Simulation summary

formula  symmetry  theory  heat of formation [eV per atom]
orthorhombic In3RhS6  Fdd2  rev-vdW-DF2  -0.5